According to derived from HSE06, and from the study of self-trapping (r²SCAN, with the carrier's self-interaction removed), with any spin-orbit correction, ScTaO4 (C2/m) has a calculated separation of the self-trapped hole level from the CBM (any SOC correction included in the gap) of 3.00 eV.

According to derived from HSE06, and from the study of self-trapping (r²SCAN+rVV10, with the carrier's self-interaction removed), with any spin-orbit correction, BaNd2ZnO5 (I4/mcm) (remark: 4f levels left out) has a calculated separation of the self-trapped hole level from the CBM (any SOC correction included in the gap) of 3.30 eV.

At the derived from HSE06, and from the study of self-trapping (r²SCAN, with the carrier's self-interaction removed), with any spin-orbit correction level, Mg4Sb2O9 (P-3c1) shows a calculated separation of the self-trapped hole level from the CBM (any SOC correction included in the gap) of 2.99 eV.

At the derived from HSE06, and from the study of self-trapping (r²SCAN, with the carrier's self-interaction removed), with any spin-orbit correction level, TiSnO4 (Cmmm) shows a calculated separation of the self-trapped hole level from the CBM (any SOC correction included in the gap) of 2.00 eV.

According to derived from HSE06, and from the study of self-trapping (r²SCAN+rVV10, with the carrier's self-interaction removed), with any spin-orbit correction, CsBaI3 (Pnma) has a calculated separation of the self-trapped hole level from the CBM (any SOC correction included in the gap) of 2.73 eV.

According to derived from HSE06, and from the study of self-trapping (r²SCAN, with the carrier's self-interaction removed), with any spin-orbit correction, BaAg2O2 (I4_1/amd) has a calculated separation of the self-trapped hole level from the CBM (any SOC correction included in the gap) of 2.42 eV.

According to derived from HSE06, and from the study of self-trapping (r²SCAN, with the carrier's self-interaction removed), with any spin-orbit correction, ScB3O6 (C2) has a calculated separation of the self-trapped hole level from the CBM (any SOC correction included in the gap) of 3.74 eV.

At the derived from HSE06, and from the study of self-trapping (r²SCAN, with the carrier's self-interaction removed), with any spin-orbit correction level, Bi2GeO5 (Cmc2_1) shows a calculated separation of the self-trapped hole level from the CBM (any SOC correction included in the gap) of 2.43 eV.

According to derived from HSE06, and from the study of self-trapping (r²SCAN, with the carrier's self-interaction removed), with any spin-orbit correction, trigonal Na3InCl6 (P-31c) has a calculated separation of the self-trapped hole level from the CBM (any SOC correction included in the gap) of 2.15 eV.

According to derived from HSE06, and from the study of self-trapping (r²SCAN, with the carrier's self-interaction removed), with any spin-orbit correction, RbAgO (I4/mmm) has a calculated separation of the self-trapped hole level from the CBM (any SOC correction included in the gap) of 2.32 eV.

At the derived from HSE06, and from the study of self-trapping (r²SCAN, with the carrier's self-interaction removed), with any spin-orbit correction level, ZnAlON (Pca2_1) shows a calculated separation of the self-trapped hole level from the CBM (any SOC correction included in the gap) of 2.85 eV.

At the derived from HSE06, and from the study of self-trapping (r²SCAN+rVV10, with the carrier's self-interaction removed), with any spin-orbit correction level, (CH7N4)(C3H2O5N5) (P-1) shows a calculated separation of the self-trapped hole level from the CBM (any SOC correction included in the gap) of 1.58 eV.

At the derived from HSE06, and from the study of self-trapping (r²SCAN, with the carrier's self-interaction removed), with any spin-orbit correction level, K2ZnS2 (Ibam) shows a calculated separation of the self-trapped hole level from the CBM (any SOC correction included in the gap) of 2.77 eV.

According to derived from HSE06, and from the study of self-trapping (r²SCAN+rVV10, with the carrier's self-interaction removed), with any spin-orbit correction, RbCuO (I4/mmm) has a calculated separation of the self-trapped hole level from the CBM (any SOC correction included in the gap) of 2.20 eV.

According to derived from HSE06, and from the study of self-trapping (r²SCAN, with the carrier's self-interaction removed), with any spin-orbit correction, AgGa5Se4S4 (P-4) has a calculated separation of the self-trapped hole level from the CBM (any SOC correction included in the gap) of 1.63 eV.

According to derived from HSE06, and from the study of self-trapping (r²SCAN+rVV10, with the carrier's self-interaction removed), with any spin-orbit correction, Ba2ZnGe2OS6 (P-42_1m) has a calculated separation of the self-trapped hole level from the CBM (any SOC correction included in the gap) of 1.70 eV.

According to derived from HSE06, and from the study of self-trapping (r²SCAN, with the carrier's self-interaction removed), with any spin-orbit correction, Ti3SnO7 (P2_1) has a calculated separation of the self-trapped hole level from the CBM (any SOC correction included in the gap) of 1.03 eV.

At the derived from HSE06, and from the study of self-trapping (r²SCAN, with the carrier's self-interaction removed), with any spin-orbit correction level, alpha-B2O3 (P3121) shows a calculated separation of the self-trapped hole level from the CBM (any SOC correction included in the gap) of 6.24 eV.

At the derived from HSE06, and from the study of self-trapping (r²SCAN+rVV10, with the carrier's self-interaction removed), with any spin-orbit correction level, PrVO4 (I4_1/amd) (remark: 4f levels left out) shows a calculated separation of the self-trapped hole level from the CBM (any SOC correction included in the gap) of 3.65 eV.

According to derived from HSE06, and from the study of self-trapping (r²SCAN, with the carrier's self-interaction removed), with any spin-orbit correction, Be2AlO2N (Cmc2_1) has a calculated separation of the self-trapped hole level from the CBM (any SOC correction included in the gap) of 5.05 eV.

At the derived from HSE06, and from the study of self-trapping (r²SCAN+rVV10, with the carrier's self-interaction removed), with any spin-orbit correction level, NaGeSbO5 (C2/c) shows a calculated separation of the self-trapped hole level from the CBM (any SOC correction included in the gap) of 2.13 eV.

According to derived from HSE06, and from the study of self-trapping (r²SCAN+rVV10, with the carrier's self-interaction removed), with any spin-orbit correction, CaAsS3 (P2_1/c) has a calculated separation of the self-trapped hole level from the CBM (any SOC correction included in the gap) of 2.46 eV.

According to derived from HSE06, and from the study of self-trapping (r²SCAN+rVV10, with the carrier's self-interaction removed), with any spin-orbit correction, Ba2CuO2Cl (R-3m) has a calculated separation of the self-trapped hole level from the CBM (any SOC correction included in the gap) of 2.81 eV.

At the derived from HSE06, and from the study of self-trapping (r²SCAN, with the carrier's self-interaction removed), with any spin-orbit correction level, Li2CdGeS4 (Pmn2_1) shows a calculated separation of the self-trapped hole level from the CBM (any SOC correction included in the gap) of 2.64 eV.

At the derived from HSE06, and from the study of self-trapping (r²SCAN, with the carrier's self-interaction removed), with any spin-orbit correction level, YBi15O24 (Pm) shows a calculated separation of the self-trapped hole level from the CBM (any SOC correction included in the gap) of 1.08 eV.

At the derived from HSE06, and from the study of self-trapping (r²SCAN, with the carrier's self-interaction removed), with any spin-orbit correction level, ScIn(BO3)2 (R-3) shows a calculated separation of the self-trapped hole level from the CBM (any SOC correction included in the gap) of 4.26 eV.

At the derived from HSE06, and from the study of self-trapping (r²SCAN, with the carrier's self-interaction removed), with any spin-orbit correction level, BaZn2O3 (Cmc21) shows a calculated separation of the self-trapped hole level from the CBM (any SOC correction included in the gap) of 2.68 eV.

At the derived from HSE06, and from the study of self-trapping (r²SCAN+rVV10, with the carrier's self-interaction removed), with any spin-orbit correction level, Al2SnO5 (C2/c) shows a calculated separation of the self-trapped hole level from the CBM (any SOC correction included in the gap) of 2.98 eV.

According to derived from HSE06, and from the study of self-trapping (r²SCAN, with the carrier's self-interaction removed), with any spin-orbit correction, Na2SnSe3 (P21/c) has a calculated separation of the self-trapped hole level from the CBM (any SOC correction included in the gap) of 1.54 eV.

According to derived from HSE06, and from the study of self-trapping (r²SCAN, with the carrier's self-interaction removed), with any spin-orbit correction, YInO3 (P6_3cm) has a calculated separation of the self-trapped hole level from the CBM (any SOC correction included in the gap) of 2.32 eV.

At the derived from HSE06, and from the study of self-trapping (r²SCAN, with the carrier's self-interaction removed), with any spin-orbit correction level, thortveitite-type Cd2V2O7 shows a calculated separation of the self-trapped hole level from the CBM (any SOC correction included in the gap) of 2.65 eV.

According to derived from HSE06, and from the study of self-trapping (r²SCAN, with the carrier's self-interaction removed), with any spin-orbit correction, Al2Si2O7 (C2/c) has a calculated separation of the self-trapped hole level from the CBM (any SOC correction included in the gap) of 4.70 eV.